DFT results

Task: estimate the r2SCAN result for Li2ZnGeO4 (Pmn21).
Answer: mean electron effective mass 0.39 m_e

Q: What does PBEsol+D3 give for the V$_{H}$ (q = 0) defect in HInS (P$\bar{1}$, No. 2) (supercell size: 24 atoms, reference: pure elements) (remark: doubtful: it includes the strain energy of another functional's geometry)?
A: The formation energy is 2.18 eV.

Q: What does SCAN give for Al$_{5}$GeRu$_{4}$ (Cmmm, No. 65)?
A: The density of states within about 0.4 eV of the Fermi level is 0.194 states/eV per atom.

Q: What does r2SCAN give for the Si$_{Al}$ defect in Al$_{2}$Au$_{8}$Mg (P$\bar{1}$, No. 2) (1 of 6 replaced)?
A: The density of states within about 0.4 eV of the Fermi level is 0.231 states/eV per atom.

Q: What does r2SCAN+SOC give for the Ir$_{Pt}$ defect in PPd$_{3}$Pt (C2/m, No. 12) (1 of 6 replaced)?
A: The density of states within about 0.4 eV of the Fermi level is 0.482 states/eV per atom.

Task: estimate the r2SCAN result for the Ti$_{Mo}$ defect in CoMoNi$_{2}$Si$_{5}$ (I$\bar{4}$m2, No. 119) (1 of 5 replaced).
Answer: lattice constant a 3.774 Å, lattice constant c 16.81 Å, mean distance from the doped site to its 10 nearest neighbours 2.603 Å and change in volume per atom 0.023 %

Task: estimate the SG4 result for the (100) face of As$_{2}$CaHgSr (Cmc2$_{1}$, No. 36) (t$_{film}$ = 8.7 Å) (remark: doubtful: it includes the strain energy of another functional's geometry).
Answer: surface energy 0.88 J/m2

Task: estimate the HSE06 result for the (11$\bar{2}$0) face of CN$_{3}$Ti$_{3}$V (R3m, No. 160) (t$_{film}$ = 4.4 Å).
Answer: calculated band gap 0.00 eV

Q: What does MACE-MPA-0 (machine-learned potential) give for the Mn$_{Sn}$ defect in rock-salt tin telluride (1 of 16 replaced)?
A: The substitution energy is 0.55 eV.

Task: estimate the PBEsol result for CCr$_{2}$N$_{3}$Ti$_{2}$ (R$\bar{3}$m, No. 166).
Answer: density of states within about 0.4 eV of the Fermi level 0.689 states/eV per atom, spin polarisation near the Fermi level 36.56 % and largest spin moment on one atom 1.403 μB

Q: What does PBEsol give for As$_{2}$InP$_{4}$Se$_{12}$Tl (P1, No. 1)?
A: The mean electron effective mass is 0.33 m_e.

Q: What does HSE06 give for the In$_{Nb}$ defect in Li$_{2}$NbO$_{3}$ (C2/m, No. 12) (1 of 6 replaced)?
A: The substitution energy is 2.97 eV.